DFT results

compound	space group	system	method	remark	result
monoclinic hafnium(IV) oxide	-	W_Hf-Vac_Hf pair, overall spin moment 0 μB when the defect charge is 0, 1 μB when it is -1	r2SCAN	one charge is never the lowest (negative U); such values missed their lab check	E_rel (q = -1, from the q = 0 geometry) 3.30 eV
attack of OH⁻(aq) that breaks the Zr–O bond of ZrF3-OSi(OH)3 (a cluster representing zirconium silicate)	-	with 3 extra water molecules treated explicitly, 1 mol L⁻¹ etchant, via hydrolysis	B3LYP-D4/C-PCM	this method missed its lab check; the metal has fewer neighbors than in many solids, so may react far more easily than its film; the metal may hold too few waters; ωB97M-V's barriers on metals are below measured ones; forms with a further bridge, which can be much lower, were left out	free energy difference at 25 °C between the two points that fix the ωB97M-V barrier (upper minus lower) 51.0 kJ mol⁻¹
the first intermediate in the aqueous cleavage of the Si-O bond of Si(OH)2-O in the ring Si(OH)2O(SiH2O)4 (a cluster model of SiO2) by HF with HCl	-	3 further explicit waters, etchant at 1 mol/L, its parts already together, associative path; at this point: adduct	ωB97M-V/SMD//B3LYP-D4	-	WBI of the Si–O bond to the leaving group 0.51; net atomic charge of the silicon centre from intrinsic atomic orbitals 1.91 e; leaving-oxygen IAO charge -0.98 e; new-bond Si–F Wiberg index 0.50
Ge_i in amorphous Zr2Al2O7	-	+4 charge state, Fermi level at the middle of the gap, averaged over supercells using the most stable site in each	DD-PBE0 on r²SCAN geometries	not checked against measurements; a learned potential made the glass	dissolution energy with respect to a free Ge atom -3.44 eV
dissociation of adsorbed HCOOH into adsorbed COOH and H on CO-precovered Ir(211) (9.1 CO per nm²)	-	A = 1.09 nm²	RPBE//rev-vdW-DF2	the reactant is unbound in this method, so this means little	barrier height from the adsorbed reactant to the transition state 0.93 eV
Al(CH3CH(CH2)CH3)Cl2 adsorbed on Al-terminated NiAl(100)	-	-	rev-vdW-DF2	-	shortest Al_ads–Al_surf distance 2.54 Å; d_min(Cl–Al), adsorbate Cl to surface Al 2.34 Å; internal Al-C bond length of the adsorbate 1.98 Å; longest C–C bond in the adsorbed species 1.54 Å; length of the longest Al-Cl bond within the adsorbed species 2.40 Å
beryllium-doped SiGe (F-43m) with a dopant concentration of 3.7×10²⁰ atoms/cm³ (1.56% of the silicon replaced)	-	ordered alloy, periodic dopants in charge state q = 0, undoped lattice parameters from r2SCAN, w/o SOC	LAK on r²SCAN geometries	not checked against measurements	height of the valence-band maximum (VBM) above the Fermi energy 0.256 eV; conduction band edge energy measured from the Fermi level 1.287 eV
amorphous form of Ga2O3	-	O atom (bonded to 3 Ga; 3.44 Å from the defect) at interstitial H (charge -1; as H on metal; nearest metals Ga at 1.5 Å, Ga at 2.6 Å, Ga at 2.6 Å, Ga at 2.7 Å and Ga at 3.4 Å)	r2SCAN	such values missed their lab check; a learned potential made the glass; usually not the lowest form at this charge	¹⁷O NMR quadrupolar coupling parameter C_Q 5.23 MHz; asymmetry η_Q of the quadrupole coupling tensor 0.58
bare tetragonal SrTiO3(001), SrO-ended, after 7.4 O per nm² were each replaced by 2 F	-	removal of one surface atom as TiF4(g), cell area 1.21 nm²	HSE06//r²SCAN+rVV10	not checked against measurements; a rebuilt layer, which a real surface needn't reach; an upper bound	E_removal (easiest site found, any ligands from the surface) 4.66 eV
TiO2(001) (anatase, hydroxylated, terminal OH at 4.7 nm⁻²)	-	N atom (bonded to 3 Si, and to Ti of the surface) of intact adsorbed trisilylamine, adsorption density 0.78 nm⁻²	r²SCAN on r²SCAN+rVV10 geometries	the real surface's full reconstruction is left out	ground-state partial charge on N from Bader analysis -2.23 e; q_Bader(N) with the core hole (hole charge included) -1.72 e; adsorbate Bader electron gain in the core-hole state (overstates charge transfer) 0.24
bare molybdenum (110) substrate	-	band of the umbrella of CH3 bonded to O (one mode per cell) at the reacting site before the step OMe* → O* + CH3* (earlier: OMe is adsorbed alone), simulation cell of 1.1 nm²	r²SCAN+rVV10	not checked against measurements	out-of-plane IR intensity per cell 3.9 km/mol
In on Ru's site in amorphous Ru70Ta30	-	mean over sites	RPBE on r²SCAN geometries	not checked against measurements; a learned potential made the glass	substitution energy relative to bulk In and bulk Ru 1.00 eV
gas-phase reaction Ru(cymene) + Si(OH)3(Si(OH)3) → Ru(Si(OH)3)2(cymene)	-	second reactant: a molecular model of an oxygen vacancy, which is an Si-Si bond; surface modeled: silica; cymene: p-cymene	ωB97M-V//ωB97X-D3(BJ) (ωB97X-V for some structures)	not checked against measurements; the new group bends back onto the metal, which a surface may not allow	ΔH_rxn at 298 K -301.1 kJ mol⁻¹; reaction Gibbs energy Δ_rG at 100 °C and 1 bar -209.5 kJ mol⁻¹; reaction Gibbs energy Δ_rG at 200 °C and 1 bar -184.4 kJ mol⁻¹; reaction Gibbs energy Δ_rG at 300 °C and 1 bar -159.4 kJ mol⁻¹; reaction Gibbs energy Δ_rG at 400 °C and 1 bar -134.4 kJ mol⁻¹
aluminium nitride	P63mc	chromium on the aluminum sublattice at a threading mixed dislocation with b = 1/3⟨11-23⟩, b = 1/3⟨11-23⟩, line direction [0001], slip plane (1-100), lowest-energy core found, one defect every 10.0 Å along the line	r2SCAN	this method missed its lab check in Si; may not be converged with the cell's size	segregation energy to the dislocation with E_F at VBM + 0.9 eV, sign chosen so that positive means attraction 1.04 eV; segregation energy to the dislocation with E_F at VBM + 3.58 eV, sign chosen so that positive means attraction 2.13 eV
amorphous GeS2 network	-	one Xe atom, bottleneck geometry for a single cell: centre to nearest atom of the empty glass 2.59 Å, shortest guest–glass separation Xe···S 3.30 Å	transition-state theory on r²SCAN+rVV10	not checked against measurements; a learned potential made the glass; the top is approximate, as no saddle converged; uncertain by an order of magnitude or more; a real film may be far more permeable	common logarithm of that cell's permeation coefficient in mol/(m s Pa) for a dilute gas at 25 °C -28.4; common logarithm of that cell's permeation coefficient in mol/(m s Pa) for a dilute gas at 200 °C -23.2; common logarithm of that cell's permeation coefficient in mol/(m s Pa) for a dilute gas at 400 °C -20.5
Mo_3 cluster on monolayer MoTe2	-	-	r²SCAN+rVV10	this method missed its lab check; reactions weren't searched for, so a lower one may exist	energy of the configuration with broken surface bonds relative to the lowest-energy intact one -7.99 eV